{"formula": "α-cristobalite SiO2(101) surface with 4.9 Si-H groups per nm²", "case": "Mo(CO)6 adsorbed, A = 1.63 nm² per cell", "xc": "transition-state theory on optB88-vdW//r2SCAN+rVV10", "remark": "not checked against measurements", "log10 of the rate constant for non-dissociative desorption in s⁻¹ at 150 °C": 11.6, "log10 of the rate constant for non-dissociative desorption in s⁻¹ at 250 °C": 12.5}
{"formula": "amorphous HfO2 carrying chemisorbed O-Ru(C6H6)(chd·H)* (from Ru(C6H6)(chd) + O-H*, H added to chd), 6.7 OH per nm²", "case": "reaction Ru(C6H6)(chd·H)* + H2 → Ru(chd·H)(H2)* + C6H6 (with the co-reactant's H-H bond parted), A = 1.19 nm² per cell", "xc": "HSE06-D3(BJ)//r2SCAN+rVV10", "remark": "not checked against measurements; a lower path may exist; a structure isn't fully relaxed; one patch of a glass that a learned potential made; the saddle may be that of another motion", "activation barrier from the adsorbed state [eV]": 1.42, "apparent barrier (transition state vs. separated reactants) [eV]": 1.27}